r2SCAN predicts that a neutral Al-on-Ti antisite (Al_Ti) in TiRhCuAl (space group F-43m, no. 216) (32-atom supercell, referenced to the pure elements) has a formation enthalpy of 0.16 eV.
LDA predicts that a neutral vacant Ca site (Va_Ca) in CaCuAs (space group P31m, no. 157) (27-atom supercell, referenced to the pure elements) (remark: doubtful: it includes the strain energy of another functional's geometry) has a formation enthalpy of 3.86 eV.
vdW-DF2 gives a neutral C interstitial in YPt2B2C (space group I4/mmm) (30-atom cell, from the pure elements) a formation enthalpy of 1.98 eV.
r2SCAN predicts that a neutral Cu-on-P antisite (Cu_P) (10-fold site) in Cs3RbCu2P2 (space group Pm, no. 6) (32-atom supercell, referenced to the pure elements) has a formation enthalpy of 3.75 eV.
HSE06 gives a neutral interstitial O atom (O_i) in Ta2CoAl3 (space group P6_3/mmc, no. 194) (36-atom supercell, referenced to the pure elements) (remark: doubtful: it includes the strain energy of another functional's geometry) a formation enthalpy of -1.74 eV.
r2SCAN gives a neutral S vacancy (next to 2 Mo and 1 Ti) in TiMo3S6Se2 (space group Pmm2) (24-atom cell, from the pure elements) (remark: doubtful: it includes the strain energy of another functional's geometry) a formation enthalpy of 2.26 eV.
PBEsol gives a neutral vacant Pd site (Va_Pd) (next to 8 Pt and 4 Ru) in RuPt4Pd3 (space group I4/mmm, no. 139) (32-atom supercell, referenced to the pure elements) a formation enthalpy of 1.13 eV.
PBEsol gives a neutral W-on-Pt antisite (W_Pt) (site 4 of 5) in WRhPt14 (space group P4/mmm, no. 123) (32-atom supercell, referenced to the pure elements) a formation enthalpy of -1.30 eV.
PET-OMat-S (machine-learned potential) predicts that a neutral vacant Co site (Va_Co) in Ag3CuCo2Sn2 (space group R-3m, no. 166) (32-atom supercell, referenced to the pure elements) has a formation enthalpy of -0.41 eV.
OFR2 gives a neutral Cu interstitial (Cu_i) in CsCuZnSe2 (space group Cmme, no. 67) (30-atom supercell, referenced to the pure elements) (remark: doubtful: it includes the strain energy of another functional's geometry) a formation enthalpy of 1.79 eV.
r2SCAN predicts that a neutral Nb vacancy (site 2 of 2) in Ti5Nb3C4 (space group Cm) (24-atom cell, from the pure elements) has a formation enthalpy of 3.95 eV.
r2SCAN+rVV10 gives a neutral Al-on-Mn antisite (Al_Mn) in Mn2Cr3AlS8 (space group R-3m, no. 166) (28-atom supercell, referenced to the pure elements) (remark: doubtful: it includes the strain energy of another functional's geometry) a formation enthalpy of 0.26 eV.
PET-OMat-S (machine-learned potential) predicts that a neutral vacant Se site (Va_Se) (next to 1 Fe, 1 Ga and 2 V) in V3FeGaSe8 (space group R3m, no. 160) (26-atom supercell, referenced to the pure elements) has a formation enthalpy of 2.06 eV.
r2SCAN+rVV10 predicts that a neutral vacant Se site (Va_Se) in CaAl2S2Se2 (space group Cccm, no. 66) (56-atom supercell, referenced to the pure elements) has a formation enthalpy of 3.67 eV.
MACE-MPA-0 (machine-learned potential) predicts that a neutral Sb-on-In antisite (Sb_In) (site 3 of 5) in In5GaP4Sb2 (space group P3m1, no. 156) (36-atom supercell, referenced to the pure elements) has a formation enthalpy of 0.94 eV.
PBEsol predicts that a neutral vacant Sc site (Va_Sc) in ScFe4Ga (space group F-43m, no. 216) (24-atom supercell, referenced to the pure elements) has a formation enthalpy of 4.24 eV.
vdW-DF3-opt1 gives a neutral vacant Al site (Va_Al) (11-fold site) in γ-Cu9Al4 (52-atom host supercell, Al-rich regime) (remark: doubtful) a formation enthalpy of 2.22 eV.
r2SCAN+SOC gives a neutral La-on-Mg antisite (La_Mg) in MgLaCuGa (space group F-43m, no. 216) (32-atom supercell, referenced to the pure elements) (remark: doubtful) a formation enthalpy of 0.68 eV.
PBEsol gives a neutral Fe-on-Pd antisite (Fe_Pd) in Fe2PtPdNi4 (space group P4/mmm, no. 123) (32-atom supercell, referenced to the pure elements) a formation enthalpy of 0.19 eV.
r2SCAN+rVV10 predicts that a neutral vacant O site (Va_O) (3-fold site) in lithium cobalt phosphate (LiCoPO4) (space group C2/c, no. 15) (42-atom supercell, referenced to the pure elements) has a formation enthalpy of 4.93 eV.
HSE06 gives a neutral interstitial Li atom (Li_i) in IrInO4 (space group P2_1/c, no. 14) (24-atom supercell, referenced to the pure elements) (remark: doubtful: it includes the strain energy of another functional's geometry) a formation enthalpy of -2.53 eV.
r2SCAN gives a neutral Y interstitial in YIr4Ge6 (space group I-42m) (33-atom cell, from the pure elements) (remark: doubtful) a formation enthalpy of 0.97 eV.
HSE06 gives a neutral Cd-on-Zn antisite (Cd_Zn) (next to 4 Se) in Cd4Zn2Se5Te (space group P3m1, no. 156) (36-atom supercell, referenced to the pure elements) a formation enthalpy of -0.01 eV.
LDA predicts that a neutral interstitial O atom (O_i) in Ti2Pt9Ge (space group P4/mmm, no. 123) (24-atom supercell, referenced to the pure elements) (remark: doubtful: it includes the strain energy of another functional's geometry) has a formation enthalpy of 2.91 eV.